Computed values

At the r²SCAN+rVV10 level, Ba2LaGeSe5 in Cmc2_1 shows a modulus of elasticity in shear of 19.8 GPa, an E of 50.6 GPa, a negative ratio of transverse to axial strain of 0.28, a density of 5.30 g/cm³, an incompressibility K of 35.6 GPa and a universal elastic anisotropy (A_U) of 0.97.

At the r²SCAN+rVV10 level, Cu3TaTe3S in R3m shows a modulus of elasticity in shear of 26.3 GPa, an E of 64.9 GPa, a negative ratio of transverse to axial strain of 0.23, a density of 6.70 g/cm³, an incompressibility K of 39.9 GPa and a universal elastic anisotropy (A_U) of 0.10.

In the lab, CsTmZnSe3 (Cmcm) shows a density of 5.711 g/cm³ (orthorhombic, 153 K, calculated from lattice parameters). At the r²SCAN+rVV10 level, CsTmZnSe3 in Cmcm shows a modulus of elasticity in shear of 20.6 GPa, an E of 50.5 GPa, a negative ratio of transverse to axial strain of 0.23, a density of 5.78 g/cm³, an incompressibility K of 29.2 GPa and a universal elastic anisotropy (A_U) of 0.96.

As measured, PuNi4 (C2/m) has a density of 11.3 g/cm³ (PuNi4 type, monoclinic, X-ray). At the r²SCAN level, PuNi4 in C2/m shows a modulus of elasticity in shear of 65.1 GPa, an E of 171 GPa, a negative ratio of transverse to axial strain of 0.31, a density of 11.7 g/cm³, an incompressibility K of 152 GPa and a universal elastic anisotropy (A_U) of 0.18.

According to r²SCAN, LaNbO3(TeO3) in P-1 has a modulus of elasticity in shear of 42.4 GPa, an E of 110 GPa, a negative ratio of transverse to axial strain of 0.30, a density of 5.78 g/cm³, an incompressibility K of 86.7 GPa and a universal elastic anisotropy (A_U) of 1.0.

According to r²SCAN+rVV10, C5H9NO2 in P2_12_12_1 has a modulus of elasticity in shear of 8.6 GPa, an E of 22.6 GPa, a negative ratio of transverse to axial strain of 0.31, a density of 1.47 g/cm³, an incompressibility K of 19.1 GPa and a universal elastic anisotropy (A_U) of 1.2.

In experiments on Li2CN2 (I4/mmm), the density is 1.51 g/cm³ (tetragonal). According to r²SCAN, Li2CN2 in I4/mmm has a modulus of elasticity in shear of 15.6 GPa, an E of 42.5 GPa, a negative ratio of transverse to axial strain of 0.37, a density of 1.54 g/cm³, an incompressibility K of 48.3 GPa and a universal elastic anisotropy (A_U) of 4.4.

At the r²SCAN+rVV10 level, C32H20Co2N2O8 in C2/m shows a modulus of elasticity in shear of 7.8 GPa, an E of 20.7 GPa, a negative ratio of transverse to axial strain of 0.33, a density of 1.77 g/cm³, an incompressibility K of 17.0 GPa and a universal elastic anisotropy (A_U) of 15.